We ran DFT (r2SCAN) on Li_i migration in GeO2 (α-quartz, q = +1) (remark: this method missed its lab check) and found that its migration barrier (along [0 0 1]) is 0.18 eV.
When the (0 1 0) face of Na2CdCl4 in Pbam (Cl-terminated, with Na beneath, from the bulk band edges) is calculated with hybrid DFT (HSE06), the electron affinity is 2.6 eV.
We ran r2SCAN+rVV10 on the (1 2 1) face of Sr4Te3Se in P2/c (Sr4Te3Se-terminated, with Sr4Te3Se beneath) and found that its outer atoms move out from slab middle (Sr) is -0.09 Å, its outer atoms move out from slab middle (Se) is -0.10 Å and its outer atoms move out from slab middle (Te) is 0.10 Å.
We ran r2SCAN+rVV10 with HSE06 band edges on N on S's site in 2H-WS2 in P63/mmc and found that its transition level above valence band (0/-1) is 0.29 eV and its transition level below conduction band (0/-1) is 1.37 eV.
When the F-Al pair (F_O–Al_Hf) in HfZrO4 in Pc (alloy in an ordered configuration) is calculated with DFT (r2SCAN), the binding energy (positive if they attract) (Al_Hf(0) + F_O(+1) → Al_Hf–F_O(+1)) is 0.19 eV, the binding energy (positive if they attract) (Al_Hf(-1) + F_O(+1) → Al_Hf–F_O(0)) is 0.55 eV, the binding energy (positive if they attract) (Al_Hf(-1) + F_O(0) → Al_Hf–F_O(-1)) is 0.41 eV and the binding energy (positive if they attract) (Al_Hf(-1) + F_O(-1) → Al_Hf–F_O(-2)) is 0.30 eV.
We ran DFT (r2SCAN) on the (1 1 0) face of MgGa2SiN4 in I-42m (MgSiN2-terminated, with N beneath, from the bulk band edges) and found that its ionization potential is 5.6 eV.
We ran r2SCAN with HSE06 band edges on C replacing O (C_O) in BaMo3O10 in P21/c (4e (0.37, 0.12, 0.11)) and found that its unpaired electrons (charge +4) is 0.00, its unpaired electrons (charge +3) is 1, its unpaired electrons (charge +2) is 0.00 and its unpaired electrons (charge -2) is 0.00.
When La2Rh in P-3m1 is calculated with r2SCAN+rVV10, the nearest neighbours (La–Rh) is 2.85 Å.
When Nb replacing Si (Nb_Si) in BeSiAsP in Cc is calculated with DD-RSH-CAM, the transition level above valence band (+1/0) is 0.34 eV, the transition level below conduction band (+1/0) is 1.42 eV, the transition level above valence band (0/-1) is 1.21 eV and the transition level below conduction band (0/-1) is 0.55 eV.
We ran DFT (r2SCAN) on the (01-12) face of BaAg6F12 in R-3m (terminated by 2 F (out of AgF2), with Ag (out of AgF2) and 2 F beneath) and found that its tensile surface stress averaged over directions is 0.4 N/m.
We ran r2SCAN+rVV10 with HSE06 band edges on In replacing Cd (In_Cd) in Cd3BeTe4 in I-42m (Wyckoff 4d, x = 0, y = 0.5, z = 0.25, most favourable chemical potentials for this defect) and found that its formation energy with Fermi level at valence band top (charge +1) is -0.77 eV, its formation energy with Fermi level at valence band top (charge -1) is 2.84 eV, its formation energy with Fermi level at valence band top (charge -2) is 5.62 eV and its formation energy with Fermi level at valence band top (charge -3) is 7.88 eV.
We ran DFT (r2SCAN) on the vacancy-Nb pair (V_Sn–Nb_Sn) in rutile SnO2 (remark: Nb_Sn–v_Sn can rearrange into a lower defect; v_Sn(-4) may not be converged; v_Sn can rearrange into a lower defect) and found that its binding energy (positive if they attract) (Nb_Sn(+1) + v_Sn(-4) → Nb_Sn–v_Sn(-3)) is 3.14 eV.